{"formula": "Ca2GaAl7", "sg": "P4mm", "xc": "r²SCAN", "reflectance at 450 nm [%]": 63, "reflectance at 550 nm [%]": 60, "reflectance at 633 nm [%]": 59, "reflectance at 650 nm [%]": 58}
{"formula": "TaNiP8", "sg": "P-31c, no. 163", "xc": "r²SCAN", "reflectance at 450 nm [%]": 46, "reflectance at 550 nm [%]": 50, "reflectance at 633 nm [%]": 51, "reflectance at 650 nm [%]": 51}
{"formula": "Hf2TaGe6", "sg": "C222, no. 21", "xc": "r²SCAN", "reflectance at 450 nm [%]": 59, "reflectance at 550 nm [%]": 57, "reflectance at 633 nm [%]": 58, "reflectance at 650 nm [%]": 59}
{"formula": "Hf2Ir3Si", "sg": "R-3m, no. 166", "xc": "r²SCAN", "reflectance at 450 nm [%]": 49, "reflectance at 550 nm [%]": 50, "reflectance at 633 nm [%]": 54, "reflectance at 650 nm [%]": 55}
{"formula": "Y2Pd3Ag4", "sg": "C2/m, no. 12", "xc": "r²SCAN", "reflectance at 450 nm [%]": 45, "reflectance at 550 nm [%]": 44, "reflectance at 633 nm [%]": 42, "reflectance at 650 nm [%]": 42}
{"formula": "Ta4Ru5Ga", "sg": "P4/mmm, no. 123", "xc": "r²SCAN", "reflectance at 450 nm [%]": 54, "reflectance at 550 nm [%]": 51, "reflectance at 633 nm [%]": 50, "reflectance at 650 nm [%]": 50}
{"formula": "SrMg2RuGa", "sg": "P4/mmm, no. 123", "xc": "r²SCAN", "reflectance at 450 nm [%]": 33, "reflectance at 550 nm [%]": 39, "reflectance at 633 nm [%]": 38, "reflectance at 650 nm [%]": 37}
{"formula": "ordered ZnGa1.5Al0.5", "sg": "P21/m, no. 11", "xc": "r²SCAN", "reflectance at 450 nm [%]": 77, "reflectance at 550 nm [%]": 74, "reflectance at 633 nm [%]": 73, "reflectance at 650 nm [%]": 73}
{"formula": "La2Y3Ru2", "sg": "C2/m, no. 12", "xc": "r²SCAN", "reflectance at 450 nm [%]": 54, "reflectance at 550 nm [%]": 56, "reflectance at 633 nm [%]": 54, "reflectance at 650 nm [%]": 54}
{"formula": "Ta2PtAl", "sg": "Immm, no. 71", "xc": "r²SCAN", "reflectance at 450 nm [%]": 55, "reflectance at 550 nm [%]": 52, "reflectance at 633 nm [%]": 57, "reflectance at 650 nm [%]": 59}
{"formula": "LaNiSi3", "sg": "Cmmm, no. 65", "xc": "r²SCAN", "reflectance at 450 nm [%]": 45, "reflectance at 550 nm [%]": 51, "reflectance at 633 nm [%]": 53, "reflectance at 650 nm [%]": 53}
{"formula": "Mg2Ni3Sn", "sg": "R-3m, no. 166", "xc": "r²SCAN", "reflectance at 450 nm [%]": 49, "reflectance at 550 nm [%]": 50, "reflectance at 633 nm [%]": 59, "reflectance at 650 nm [%]": 60}
{"formula": "CaBi2", "sg": "I41/amd, no. 141", "xc": "r²SCAN+rVV10", "reflectance at 450 nm [%]": 56, "reflectance at 550 nm [%]": 62, "reflectance at 633 nm [%]": 64, "reflectance at 650 nm [%]": 63}
{"formula": "BaMgInSn2", "sg": "I-4m2, no. 119", "xc": "r²SCAN", "reflectance at 450 nm [%]": 57, "reflectance at 550 nm [%]": 56, "reflectance at 633 nm [%]": 54, "reflectance at 650 nm [%]": 53}
{"formula": "V2CrRu", "sg": "P4/mmm, no. 123", "xc": "r²SCAN", "reflectance at 450 nm [%]": 62, "reflectance at 550 nm [%]": 61, "reflectance at 633 nm [%]": 59, "reflectance at 650 nm [%]": 58}
{"formula": "Pt9In2Sb", "sg": "P4/mmm", "xc": "r²SCAN", "reflectance at 450 nm [%]": 59, "reflectance at 550 nm [%]": 65, "reflectance at 633 nm [%]": 64, "reflectance at 650 nm [%]": 64}
{"formula": "YbAu", "sg": "Pm-3m, no. 221", "xc": "r²SCAN", "reflectance at 450 nm [%]": 30, "reflectance at 550 nm [%]": 47, "reflectance at 633 nm [%]": 65, "reflectance at 650 nm [%]": 69}
{"formula": "LaPdSn2", "sg": "Cmcm", "xc": "r²SCAN", "reflectance at 450 nm [%]": 47, "reflectance at 550 nm [%]": 48, "reflectance at 633 nm [%]": 50, "reflectance at 650 nm [%]": 51}
{"formula": "YScAu2", "sg": "P4/mmm", "xc": "r²SCAN", "reflectance at 450 nm [%]": 28, "reflectance at 550 nm [%]": 39, "reflectance at 633 nm [%]": 52, "reflectance at 650 nm [%]": 53}
{"formula": "Ti6Ga2C", "sg": "P4/mmm, no. 123", "xc": "r²SCAN", "reflectance at 450 nm [%]": 51, "reflectance at 550 nm [%]": 53, "reflectance at 633 nm [%]": 51, "reflectance at 650 nm [%]": 50}
{"formula": "Ba2Pd2In3", "sg": "C2/m, no. 12", "xc": "r²SCAN", "reflectance at 450 nm [%]": 45, "reflectance at 550 nm [%]": 55, "reflectance at 633 nm [%]": 54, "reflectance at 650 nm [%]": 54}
{"formula": "Ba2Ir3CuSb4", "sg": "P-4m2, no. 115", "xc": "r²SCAN", "reflectance at 450 nm [%]": 34, "reflectance at 550 nm [%]": 42, "reflectance at 633 nm [%]": 47, "reflectance at 650 nm [%]": 49}
{"formula": "Ba2SrSb2", "sg": "P4/mbm", "xc": "r²SCAN+rVV10", "reflectance at 450 nm [%]": 39, "reflectance at 550 nm [%]": 36, "reflectance at 633 nm [%]": 34, "reflectance at 650 nm [%]": 32}
{"formula": "PrCo2B2", "sg": "I4/mmm, no. 139", "xc": "r²SCAN", "reflectance at 450 nm [%]": 41, "reflectance at 550 nm [%]": 50, "reflectance at 633 nm [%]": 53, "reflectance at 650 nm [%]": 53}
{"formula": "ZrBi2", "sg": "I4/mcm, no. 140", "xc": "r²SCAN+rVV10", "reflectance at 450 nm [%]": 56, "reflectance at 550 nm [%]": 58, "reflectance at 633 nm [%]": 58, "reflectance at 650 nm [%]": 57}
{"formula": "V3Te4", "sg": "C2/m, no. 12", "xc": "r²SCAN", "reflectance at 450 nm [%]": 37, "reflectance at 550 nm [%]": 35, "reflectance at 633 nm [%]": 33, "reflectance at 650 nm [%]": 33}
{"formula": "SrCoGe3", "sg": "I4mm, no. 107", "xc": "r²SCAN", "reflectance at 450 nm [%]": 51, "reflectance at 550 nm [%]": 50, "reflectance at 633 nm [%]": 52, "reflectance at 650 nm [%]": 54}
{"formula": "ScZr2Ga6", "sg": "P6/mmm, no. 191", "xc": "r²SCAN", "reflectance at 450 nm [%]": 47, "reflectance at 550 nm [%]": 52, "reflectance at 633 nm [%]": 52, "reflectance at 650 nm [%]": 52}
{"formula": "HfGaAl", "sg": "Imma, no. 74", "xc": "r²SCAN", "reflectance at 450 nm [%]": 56, "reflectance at 550 nm [%]": 59, "reflectance at 633 nm [%]": 59, "reflectance at 650 nm [%]": 59}
{"formula": "Y2RuIr", "sg": "P4/mmm, no. 123", "xc": "r²SCAN", "reflectance at 450 nm [%]": 36, "reflectance at 550 nm [%]": 42, "reflectance at 633 nm [%]": 51, "reflectance at 650 nm [%]": 54}
{"formula": "ScMgPt6", "sg": "P4/mmm, no. 123", "xc": "r²SCAN", "reflectance at 450 nm [%]": 71, "reflectance at 550 nm [%]": 57, "reflectance at 633 nm [%]": 52, "reflectance at 650 nm [%]": 53}
{"formula": "iron distannide", "sg": "I4/mcm, no. 140", "xc": "r²SCAN", "reflectance at 450 nm [%]": 68, "reflectance at 550 nm [%]": 62, "reflectance at 633 nm [%]": 63, "reflectance at 650 nm [%]": 62}